- α-aluminium oxide (R3̄c), cobalt substituting for aluminum, charge +1, spin 1/2, about C3 symmetry, nucleus: O with 4 Al at 1.83 to 1.98 Å, 3.79 Å from the atom with the most spin, mean of 3 alike: DD-PBE0 on HSE06 geometries isotropic ¹⁷O hyperfine constant A_iso -0.78 MHz, ¹⁷O anisotropic hfi parameter (A∥ − a)/2 -0.41 MHz, quadrupolar coupling constant χ of oxygen-17 2.34 MHz, N↑ − N↓ in the atom's Voronoi cell 0.001 electrons
- bixbyite indium sesquioxide (Ia3̄), bromine substituting for oxygen, charge +2, spin 1/2, about C1 symmetry, nucleus: O with 4 In at 2.12 to 2.25 Å, 2.69 Å from the atom with the most spin: PBEsol on HSE06 geometries isotropic ¹⁷O hyperfine constant A_iso -4.79 MHz, ¹⁷O anisotropic hfi parameter (A∥ − a)/2 -12.1 MHz, quadrupolar coupling constant χ of oxygen-17 -2.21 MHz, N↑ − N↓ in the atom's Voronoi cell 0.073 electrons
- zincite (zinc(II) oxide), oxygen-site vacancy neighboring sodium substituting for zinc, charge 0, spin 1/2, about Cs symmetry, nucleus: O with 4 Zn at 1.93 to 2.01 Å, 4.6 Å from the atom with the most spin: DD-PBE0 on HSE06 geometries (remark: this charge is never the stable one) isotropic ¹⁷O hyperfine constant A_iso -14.6 MHz, ¹⁷O anisotropic hfi parameter (A∥ − a)/2 -3.51 MHz, quadrupolar coupling constant χ of oxygen-17 -1.00 MHz, N↑ − N↓ in the atom's Voronoi cell 0.021 electrons
- zircon-type ZrSiO₄, lanthanum substituting for zirconium neighboring fluorine substituting for oxygen, charge +1, spin 1/2, about C1 symmetry, nucleus: O with 1 Si at 1.60 Å, 1 Zr at 2.14 Å and 1 La at 2.45 Å, 2.43 Å from the atom with the most spin: PBEsol on HSE06 geometries (remark: the defect's images may have set the spin's place) isotropic ¹⁷O hyperfine constant A_iso -2.69 MHz, ¹⁷O anisotropic hfi parameter (A∥ − a)/2 -16.5 MHz, quadrupolar coupling constant χ of oxygen-17 3.32 MHz, N↑ − N↓ in the atom's Voronoi cell 0.099 electrons
- monoclinic zirconium oxide (P2₁/c), silicon substituting for zirconium neighboring hafnium substituting for zirconium, charge -1, spin 1/2, about C1 symmetry, nucleus: O with 1 Si at 1.67 Å and 2 Zr at 2.12 to 2.20 Å, 1.67 Å from the atom with the most spin: DD-PBE0 on HSE06 geometries isotropic ¹⁷O hyperfine constant A_iso -50.4 MHz, ¹⁷O anisotropic hfi parameter (A∥ − a)/2 -9.51 MHz, quadrupolar coupling constant χ of oxygen-17 -2.84 MHz, N↑ − N↓ in the atom's Voronoi cell 0.057 electrons
- o-hafnium dioxide (Pca2₁), zirconium substituting for hafnium neighboring nitrogen substituting for oxygen, charge 0, spin 1/2, on the O site with 3 Hf at a mean 2.10 Å, about C1 symmetry, nucleus: O with 4 Hf at 2.12 to 2.26 Å, 2.8 Å from the atom with the most spin: DD-PBE0 on HSE06 geometries (remark: the electron may be partly the host's own) isotropic ¹⁷O hyperfine constant A_iso -8.47 MHz, ¹⁷O anisotropic hfi parameter (A∥ − a)/2 -4.31 MHz, quadrupolar coupling constant χ of oxygen-17 -1.13 MHz, N↑ − N↓ in the atom's Voronoi cell 0.025 electrons
- beta-gallia (C2/m), magnesium substituting for gallium neighboring fluorine substituting for oxygen, charge +1, spin 1/2, on the O site with 3 Ga at a mean 1.91 Å and the Ga site with 6 O at a mean 2.00 Å, about C1 symmetry, nucleus: O with 2 Ga at 1.82 Å and 1 Mg at 1.96 Å, 2.84 Å from the atom with the most spin: PBEsol on HSE06 geometries isotropic ¹⁷O hyperfine constant A_iso -5.41 MHz, ¹⁷O anisotropic hfi parameter (A∥ − a)/2 -13.5 MHz, quadrupolar coupling constant χ of oxygen-17 4.38 MHz, N↑ − N↓ in the atom's Voronoi cell 0.087 electrons
- ordered Hf₀.₅Zr₀.₅O₂ (Pc), oxygen-site vacancy neighboring scandium substituting for hafnium, polar orthorhombic phase, Hf and Zr in alternate (001) planes, charge +2, spin 1/2, on the O site with 2 Hf and 1 Zr at a mean 2.11 Å, about C1 symmetry, nucleus: O with 1 Hf at 2.06 Å, 1 Sc at 2.10 Å and 1 Zr at 2.20 Å, 2.72 Å from the atom with the most spin: PBEsol on HSE06 geometries isotropic ¹⁷O hyperfine constant A_iso -2.77 MHz, ¹⁷O anisotropic hfi parameter (A∥ − a)/2 -6.34 MHz, N↑ − N↓ in the atom's Voronoi cell 0.039 electrons
- magnesia (MgO) (Fm3̄m), magnesium-site vacancy neighboring sodium substituting for magnesium, charge -1, spin 1, about C2v symmetry, nucleus: O with 4 Mg at 2.02 to 2.17 Å and 1 Na at 2.25 Å, with the most spin, mean of 2 alike: DD-PBE0 on HSE06 geometries isotropic ¹⁷O hyperfine constant A_iso -23.2 MHz, ¹⁷O anisotropic hfi parameter (A∥ − a)/2 -62.7 MHz, quadrupolar coupling constant χ of oxygen-17 -16.4 MHz, N↑ − N↓ in the atom's Voronoi cell 0.854 electrons
- rutile stannic oxide, nickel substituting for tin, charge -1, spin 3/2, about D2h symmetry, nucleus: O with 1 Ni at 2.03 Å and 2 Sn at 2.03 to 2.04 Å, 2.03 Å from the atom with the most spin, mean of 4 alike: HSE06 (remark: the ground state is unsure) isotropic ¹⁷O hyperfine constant A_iso -20.4 MHz, ¹⁷O anisotropic hfi parameter (A∥ − a)/2 -5.76 MHz, quadrupolar coupling constant χ of oxygen-17 6.59 MHz, EFG asymmetry parameter η 0.26, N↑ − N↓ in the atom's Voronoi cell 0.113 electrons, s-projected spin magnetization within the atom's PAW sphere 0.008 electrons
- rutile germanium oxide, cobalt substituting for germanium, charge 0, spin 1/2, about D2h symmetry, nucleus: O with 3 Ge at 1.87 to 1.91 Å, 3.35 Å from the atom with the most spin, mean of 4 alike: DD-PBE0 on HSE06 geometries isotropic ¹⁷O hyperfine constant A_iso -0.26 MHz, ¹⁷O anisotropic hfi parameter (A∥ − a)/2 -0.42 MHz, quadrupolar coupling constant χ of oxygen-17 8.05 MHz, N↑ − N↓ in the atom's Voronoi cell 0.000 electrons
- zircon-type hafnium orthosilicate, boron substituting for silicon neighboring aluminum substituting for silicon, charge -1, spin 1/2, about Cs symmetry, nucleus: O with 1 B at 1.45 Å and 2 Hf at 2.13 to 2.25 Å, 2.5 Å from the atom with the most spin, mean of 2 alike: r2SCAN on HSE06 geometries (remark: in a test radical the isotropic part was over 25% off the all-electron value) isotropic ¹⁷O hyperfine constant A_iso -7.25 MHz, ¹⁷O anisotropic hfi parameter (A∥ − a)/2 -11.8 MHz
- rutile (titania), silver substituting for titanium, charge 0, spin 1/2, about D2h symmetry, nucleus: O with 2 Ti at 1.89 to 1.90 Å and 1 Ag at 2.09 Å, 2.09 Å from the atom with the most spin, mean of 2 alike: HSE06 (remark: this charge is never the stable one) isotropic ¹⁷O hyperfine constant A_iso -91.7 MHz, ¹⁷O anisotropic hfi parameter (A∥ − a)/2 -26.6 MHz, quadrupolar coupling constant χ of oxygen-17 -4.94 MHz, EFG asymmetry parameter η 0.38, N↑ − N↓ in the atom's Voronoi cell 0.171 electrons, s-projected spin magnetization within the atom's PAW sphere 0.012 electrons
- low quartz (silicon dioxide), lithium at an interstitial site neighboring gallium substituting for silicon, charge +1, spin 1/2, about C1 symmetry, nucleus: O with 1 Si at 1.61 Å, 1 Ga at 1.81 Å and 1 Li at 1.94 Å, 3.02 Å from the atom with the most spin: r2SCAN on HSE06 geometries (remark: HSE06, which gave the structure, may spread the hole too far; in a test radical the isotropic part was over 25% off the all-electron value) isotropic ¹⁷O hyperfine constant A_iso -2.80 MHz, ¹⁷O anisotropic hfi parameter (A∥ − a)/2 -7.09 MHz
- antiferrodistortive strontium titanium oxide, ruthenium substituting for titanium, charge -1, spin 1/2, about C4h symmetry, nucleus: O with 2 Ti at 1.93 to 1.99 Å and 2 Sr at 2.67 to 2.68 Å, 4.47 Å from the atom with the most spin, mean of 4 alike: r2SCAN on HSE06 geometries (remark: some of the distortion may be the host's own; in a test radical the isotropic part was over 25% off the all-electron value) isotropic ¹⁷O hyperfine constant A_iso -0.79 MHz, ¹⁷O anisotropic hfi parameter (A∥ − a)/2 -0.72 MHz
- cubic Y2O3 (Ia-3), Al on Y's site next to Al on Y's site, charge +1, spin 1/2, on the Y site with 6 O at a mean 2.28 Å and the Y site with 6 O at a mean 2.28 Å, about C1 symmetry, nucleus: O with 1 Al at 1.82 Å and 2 Y at 2.33 to 2.35 Å, 2.84 Å from the atom with the most spin: HSE06 (remark: a lower, rearranged state exists) isotropic ¹⁷O hyperfine constant A_iso -11.3 MHz, ¹⁷O anisotropic hfi parameter (A∥ − a)/2 -12.2 MHz, quadrupolar coupling constant χ of oxygen-17 -2.36 MHz, EFG asymmetry parameter η 0.26, N↑ − N↓ in the atom's Voronoi cell 0.070 electrons, s-projected spin magnetization within the atom's PAW sphere 0.002 electrons